First-principles data

With DFT (r2SCAN), we obtain for CsCl-type CsI (space group Pm-3m) (at 1 GPa) a Poisson's ratio (Hill average) of 0.260, a longitudinal speed of sound in a polycrystal of 2.538 km/s, a transverse speed of sound in a polycrystal of 1.446 km/s and an elastic Debye temperature of 133.7 K. Experimentally, CsI (CsCl structure, Pm-3m) at ambient pressure has a longitudinal speed of sound of 2.212 km/s (polycrystal, derived from elastic constants and density, VRH average). Experimentally, CsI (CsCl type, Pm-3m) at ambient pressure has a Poisson's ratio of 0.256 (300 K, Hill average of measured single-crystal constants, ultrasonic pulse) and a transverse speed of sound of 1.276 km/s (286 K, Hill average from single-crystal constants, ultrasonic pulse). Experimentally, CsI (Pm-3m) at ambient pressure has a Debye temperature of 124 K (single crystal).
With HSE12s, we obtain for LiMoOsIn (space group F-43m) a Poisson's ratio (Hill average) of 0.383, a longitudinal speed of sound in a polycrystal of 4.822 km/s, a transverse speed of sound in a polycrystal of 2.102 km/s and an elastic Debye temperature of 287.0 K.
With DFT-PBEsol, we obtain for CsCl-type MgSc a Poisson's ratio (Hill average) of 0.257.
With DFT (r2SCAN), we obtain for BaSrRhNiO6 (space group F-43m) a Poisson's ratio (Hill average) of 0.289, a longitudinal speed of sound in a polycrystal of 6.181 km/s, a transverse speed of sound in a polycrystal of 3.368 km/s and an elastic Debye temperature of 483.9 K.
With WC, we obtain for ScPtP (space group F-43m) a Poisson's ratio (Hill average) of 0.348, a longitudinal speed of sound in a polycrystal of 4.899 km/s, a transverse speed of sound in a polycrystal of 2.367 km/s and an elastic Debye temperature of 303.4 K.
With DFT-PBEsol, we obtain for WMoRhAg (space group Pmmm) a Poisson's ratio (Hill average) of 0.324, a longitudinal speed of sound in a polycrystal of 5.415 km/s, a transverse speed of sound in a polycrystal of 2.761 km/s and an elastic Debye temperature of 373.6 K.
Calculations on Cu3GeN (space group Pm-3m) with DFT-PBEsol yield a Poisson's ratio (Hill average) of 0.414, a longitudinal speed of sound in a polycrystal of 4.892 km/s, a transverse speed of sound in a polycrystal of 1.873 km/s and an elastic Debye temperature of 274.9 K.
With DFT-PBEsol, we obtain for ZrCdAg2 (space group I-4m2) a Poisson's ratio (Hill average) of 0.371.
With DFT (LDA), we obtain for Cu3AsSe4 (space group P-43m) a Poisson's ratio (Hill average) of 0.370, a longitudinal speed of sound in a polycrystal of 4.287 km/s, a transverse speed of sound in a polycrystal of 1.946 km/s and an elastic Debye temperature of 237.7 K. Experiment gives Cu3AsSe4 (I-42m) a longitudinal speed of sound of 3.5 km/s (298 K, ultrasound) and a transverse speed of sound of 2.1 km/s (298 K, ultrasound). Experiment gives Cu3AsSe4 (sphalerite, F-43m) a Debye temperature of 169 K.
With DFT (LDA), we obtain for ZrIrP (space group F-43m) a Poisson's ratio (Hill average) of 0.347, a longitudinal speed of sound in a polycrystal of 5.288 km/s, a transverse speed of sound in a polycrystal of 2.558 km/s and an elastic Debye temperature of 330.5 K.
Calculations on ZnAu2Al (space group Cm) with DFT-PBEsol yield a Poisson's ratio (Hill average) of 0.390, a longitudinal speed of sound in a polycrystal of 3.675 km/s, a transverse speed of sound in a polycrystal of 1.560 km/s and an elastic Debye temperature of 209.2 K.
Calculations on Nb6IrNi (space group Pm-3) with hybrid DFT (HSE06) yield a Poisson's ratio (Hill average) of 0.306, a longitudinal speed of sound in a polycrystal of 5.914 km/s, a transverse speed of sound in a polycrystal of 3.126 km/s and an elastic Debye temperature of 408.9 K.
With MACE-MPA-0 (machine-learned potential), we obtain for Cs2SrMnI6 (space group Fm-3m) a Poisson's ratio (Hill average) of 0.299, a longitudinal speed of sound in a polycrystal of 2.696 km/s, a transverse speed of sound in a polycrystal of 1.444 km/s and an elastic Debye temperature of 133.6 K.
Calculations on Ca2GeSi (space group Amm2) with DFT-PBEsol yield a Poisson's ratio (Hill average) of 0.207, a longitudinal speed of sound in a polycrystal of 5.759 km/s, a transverse speed of sound in a polycrystal of 3.500 km/s and an elastic Debye temperature of 402.0 K.
Calculations on VWIrPt (space group Pmmm) with DFT-PBEsol yield a Poisson's ratio (Hill average) of 0.260, a longitudinal speed of sound in a polycrystal of 5.562 km/s, a transverse speed of sound in a polycrystal of 3.167 km/s and an elastic Debye temperature of 432.5 K.
With DFT-PBEsol, we obtain for LiCa4Al3N6 (space group Im-3m) a Poisson's ratio (Hill average) of 0.271, a longitudinal speed of sound in a polycrystal of 6.800 km/s, a transverse speed of sound in a polycrystal of 3.811 km/s and an elastic Debye temperature of 506.0 K.
Calculations on K2CdZnF6 (space group Fm-3m) with DFT-PBEsol yield a Poisson's ratio (Hill average) of 0.335, a longitudinal speed of sound in a polycrystal of 5.066 km/s, a transverse speed of sound in a polycrystal of 2.522 km/s and an elastic Debye temperature of 341.9 K.
Calculations on γ-CuBr (space group F-43m) with DFT-PBEsol yield a Poisson's ratio (Hill average) of 0.394, a longitudinal speed of sound in a polycrystal of 3.622 km/s, a transverse speed of sound in a polycrystal of 1.512 km/s and an elastic Debye temperature of 182.3 K. Experimentally, it has a longitudinal speed of sound of 3.33 km/s (single crystal, low temperature, resonant Brillouin scattering) and a Debye temperature of 207 K (300 K).
With DFT-PBEsol, we obtain for HfTaAl2 (space group Cmmm) a Poisson's ratio (Hill average) of 0.285, a longitudinal speed of sound in a polycrystal of 4.840 km/s, a transverse speed of sound in a polycrystal of 2.652 km/s and an elastic Debye temperature of 340.9 K.
With DFT-PBEsol, we obtain for V6AgNi (space group Pm-3) a Poisson's ratio (Hill average) of 0.317, a longitudinal speed of sound in a polycrystal of 6.462 km/s, a transverse speed of sound in a polycrystal of 3.347 km/s and an elastic Debye temperature of 473.5 K.
Calculations on TiMoAl2 (space group Imm2) with DFT-PBEsol yield a Poisson's ratio (Hill average) of 0.327, a longitudinal speed of sound in a polycrystal of 6.461 km/s, a transverse speed of sound in a polycrystal of 3.274 km/s and an elastic Debye temperature of 440.1 K.
Calculations on Gd2La2ON3 (space group Pm) with DFT (r2SCAN) yield a Poisson's ratio (Hill average) of 0.252, a longitudinal speed of sound in a polycrystal of 5.631 km/s, a transverse speed of sound in a polycrystal of 3.242 km/s and an elastic Debye temperature of 420.3 K.
With DFT-PBEsol, we obtain for Hf3TaP (space group Pm-3m) a Poisson's ratio (Hill average) of 0.284, a longitudinal speed of sound in a polycrystal of 4.424 km/s, a transverse speed of sound in a polycrystal of 2.429 km/s and an elastic Debye temperature of 291.4 K.
Calculations on Ba3MgO (space group Pm-3m) with DFT (r2SCAN) yield a Poisson's ratio (Hill average) of 0.311, a longitudinal speed of sound in a polycrystal of 3.245 km/s, a transverse speed of sound in a polycrystal of 1.699 km/s and an elastic Debye temperature of 173.1 K.
Calculations on Mo3In (space group Pm-3n) with hybrid DFT (HSE06) yield a Poisson's ratio (Hill average) of 0.309, a longitudinal speed of sound in a polycrystal of 6.011 km/s, a transverse speed of sound in a polycrystal of 3.160 km/s and an elastic Debye temperature of 415.6 K.
With DFT (r2SCAN), we obtain for HfRu2Si (space group Fm-3m) a Poisson's ratio (Hill average) of 0.287, a longitudinal speed of sound in a polycrystal of 5.949 km/s, a transverse speed of sound in a polycrystal of 3.249 km/s and an elastic Debye temperature of 442.6 K.
Calculations on Rb3VO4 (space group P-43m) with vdW-DF yield a Poisson's ratio (Hill average) of 0.421, a longitudinal speed of sound in a polycrystal of 3.567 km/s, a transverse speed of sound in a polycrystal of 1.318 km/s and an elastic Debye temperature of 155.3 K.
Calculations on CoPdAs (space group F-43m) with hybrid DFT (HSE06) yield a Poisson's ratio (Hill average) of 0.345.
With DFT (LDA), we obtain for Cs2PdH6 (space group Fm-3m) a Poisson's ratio (Hill average) of 0.349, a longitudinal speed of sound in a polycrystal of 2.484 km/s, a transverse speed of sound in a polycrystal of 1.196 km/s and an elastic Debye temperature of 152.2 K.
Calculations on ZrTi2O (space group Imma) with SevenNet-l3i5 (machine-learned potential) yield a Poisson's ratio (Hill average) of 0.339, a longitudinal speed of sound in a polycrystal of 5.329 km/s, a transverse speed of sound in a polycrystal of 2.631 km/s and an elastic Debye temperature of 352.7 K.
Calculations on Tl2WCl6 (space group Fm-3m) with DFT-PBEsol yield a Poisson's ratio (Hill average) of 0.316, a longitudinal speed of sound in a polycrystal of 2.362 km/s, a transverse speed of sound in a polycrystal of 1.224 km/s and an elastic Debye temperature of 139.3 K.
Calculations on Hf2CoP (space group Amm2) with DFT-PBEsol yield a Poisson's ratio (Hill average) of 0.297, a longitudinal speed of sound in a polycrystal of 4.974 km/s, a transverse speed of sound in a polycrystal of 2.674 km/s and an elastic Debye temperature of 355.5 K.